| compound | space group | functional | result |
|---|---|---|---|
| BaSr2PbO5 | Immm, #71 | r²SCAN | hole effective mass along b 0.74 m_0; hole eff. mass (c direction) 6.7 m_0; effective mass of holes in the a direction 15 m_0 |
| C20H26CdN4O12S2 | P-1, #2 | r2SCAN+rVV10 | hole eff. mass (2° from c) 9.2 m_0; effective hole mass 14° away from the [110] direction 40 m_0 |
| AgPuH2Cl8 | P-1, #2 | r2SCAN+rVV10 | effective hole mass 2° away from the [110] direction 2.9 m_0; effective hole mass along a direction tilted 2° from the normal to the a–b plane 4.2 m_0; effective hole mass 4° away from the [1−10] direction 41 m_0 |
| PH4At | P4/nmm | r2SCAN+rVV10 | effective mass of holes in the a–b plane 1.5 m_0; hole eff. mass (c direction) 1.5 m_0 |
| C15H10ClNOS2 | P-1 | r2SCAN+rVV10 | hole effective mass along b 3.5 m_0; effective hole mass 8° away from the [101] direction 26 m_0 |
| GdMo16O44 | P1, #1 | r2SCAN+U | effective mass of holes in the [101] direction 0.73 m_0 |
| SrY2H8 | Immm, #71 | r²SCAN | effective mass of holes in the a direction 0.17 m_0; hole effective mass along b 0.23 m_0; hole eff. mass (c direction) 0.67 m_0 |
| C12H6Li2O4 | P2_1/c, #14 | r2SCAN+rVV10 | hole effective mass along b 1.4 m_0; hole eff. mass (c direction) 5.9 m_0 |
| OsTe2 | Pnnm | r²SCAN | effective mass of holes in the a direction 0.39 m_0; hole eff. mass (c direction) 0.59 m_0; hole effective mass along b 0.95 m_0 |
| Li3ScBr6 | C2, #5 | r2SCAN+rVV10 | effective hole mass along a direction tilted 15° from the normal to the a–b plane 1.4 m_0; hole effective mass along b 2.3 m_0; effective mass of holes at 15° to the a-axis 2.4 m_0 |
| BaInGaF6 | P3m1, #156 | r²SCAN | effective mass of holes in the a–b plane 1.8 m_0; hole eff. mass (c direction) 4.2 m_0 |
| CeVBr6 | C2/m, #12 | r2SCAN+U+rVV10 | effective hole mass 11° away from the [10−1] direction 1.8 m_0; effective hole mass 11° away from the [101] direction 2.4 m_0; hole effective mass along b 4.7 m_0 |